Calculated properties

Crystal	Space group	System	Functional	Remark	Result
ZB InP	-	antimony atom occupying an indium lattice site (Sb_In), in the growth that favours it most, with chemical potentials relative to the elements of 0 eV for Sb and -0.71 eV for In	r2SCAN+rVV10 with HSE06 band edges	not checked against measurements	E_f(q = +2, EF = E_VBM) -0.11 eV; E_f(q = +1, EF = E_VBM) 0.62 eV; E_f(q = 0, EF = E_VBM) 1.76 eV; E_f(q = -1, EF = E_VBM) 3.71 eV; formation energy for EF in the middle of the band gap 1.31 eV
periclase (MgO)	-	bismuth atom occupying a magnesium lattice site (Bi_Mg), in the growth that favours it most, with chemical potentials relative to the elements of 0 eV for Bi and -3.81 eV for Mg	r2SCAN with HSE06 band edges	not checked against measurements	E_f(q = +1, EF = E_VBM) 0.17 eV; E_f(q = 0, EF = E_VBM) 6.18 eV; E_f(q = -1, EF = E_VBM) 12.52 eV; formation energy for EF in the middle of the band gap 3.44 eV
GaAl7N8	Cm	Ta on Ga's site, an ordered alloy, in the growth that favours it most, with chemical potentials relative to the elements of -1.4 eV for Ta and 0 eV for Ga	r2SCAN with HSE06 band edges	not checked against measurements	E_f(q = +2, EF = E_VBM) -3.36 eV; E_f(q = +1, EF = E_VBM) 0.04 eV; E_f(q = 0, EF = E_VBM) 4.12 eV; E_f(q = -1, EF = E_VBM) 9.21 eV; E_f(q = -2, EF = E_VBM) 14.76 eV; formation energy for EF in the middle of the band gap 1.87 eV
o-HfO₂	Pca2₁	carbon atom occupying a hafnium lattice site (C_Hf), in the growth that favours it most, with chemical potentials relative to the elements of -1.89 eV for C and -9.15 eV for Hf	r2SCAN with HSE06 band edges	not checked against measurements	E_f(q = +4, EF = E_VBM) -0.24 eV; E_f(q = +3, EF = E_VBM) 0.15 eV; E_f(q = +2, EF = E_VBM) 0.73 eV; E_f(q = 0, EF = E_VBM) 2.27 eV; E_f(q = -1, EF = E_VBM) 6.99 eV; E_f(q = -2, EF = E_VBM) 10.42 eV
zincite (ZnO)	-	interstitial argon (Arᵢ), in the growth that favours it most, with chemical potentials relative to the elements of 0 eV for Ar	r2SCAN with HSE06 band edges	a lower state may be missing; not checked against measurements	E_f(q = 0, EF = E_VBM) 5.21 eV; formation energy for EF in the middle of the band gap 5.21 eV
α-GaN	-	yttrium atom occupying a gallium lattice site (Y_Ga), in the growth that favours it most, with chemical potentials relative to the elements of -2.62 eV for Y and 0 eV for Ga	r2SCAN with HSE06 band edges	not checked against measurements	E_f(q = 0, EF = E_VBM) 1.69 eV; formation energy for EF in the middle of the band gap 1.69 eV
WO3	P21/c	C on O's site, on the 4e site with 2 W neighbours at a mean 1.97 Å, in the growth that favours it most, with chemical potentials relative to the elements of 0 eV for C and -2.3 eV for O	r2SCAN with HSE06 band edges	not converged with the cell's size; a lower state may be missing; not checked against measurements	E_f(q = +5, EF = E_VBM) -11.19 eV
ZrO2	Pca21	interstitial B, with chemical potentials relative to the elements of 0 eV for B	r2SCAN with HSE06 band edges	a lower state may be missing; not checked against measurements	E_f(q = +3, EF = E_VBM) -8.34 eV; E_f(q = +2, EF = E_VBM) -4.02 eV; E_f(q = +1, EF = E_VBM) -0.13 eV; E_f(q = 0, EF = E_VBM) 4.09 eV; E_f(q = -1, EF = E_VBM) 7.97 eV; formation energy for EF in the middle of the band gap -0.09 eV